Computed values

At the PET-OMat-S (machine-learned potential) level, NbVO₅ [Cc] shows a lowest optical phonon at the zone centre (negative if imaginary) of 117.0 cm⁻¹. According to LDA (VWN), rock-salt BaTe [Fm-3m] has a calculated smallest direct gap of 1.892 eV. At the GW (G₀W₀@PBE) level, Y₂GaN₃ [I4/mmm] shows a calculated smallest direct gap of 1.259 eV. At the MACE-MPA-0 (machine-learned potential) level, Ta2NbN3 [P-62m] shows a volume of 11.2 Å³ per atom. At the DFT-LDA level, W3MoS4Se4 [Pm] shows a calculated smallest direct gap of 1.155 eV. Experiment gives unstrained BaTiO3 (P4mm) an electronic permittivity of 5.4. Experiment gives unstrained BaTiO3 (orthorhombic, Amm2) a refractive index of 2.395 (at 589 nm, least principal value). According to GGA-PBE, orthorhombic BaTiO₃ ((001)-plane biaxial strain: +1.5%, cell clamped out of plane) has a lowest optical phonon at the zone centre (negative if imaginary) of -166.9 cm⁻¹, a mean electronic relative permittivity of 5.452 and a long-wavelength refractive index (mean over directions) of 2.335. At the GGA-PBEsol level, AuAgSn2 [P3m1] shows a density of states within about 0.4 eV of the Fermi level of 0.347 states/eV per atom. At the r²SCAN level, CSi₅ [Amm2] shows a density of states within about 0.4 eV of the Fermi level of 0.075 states/eV per atom.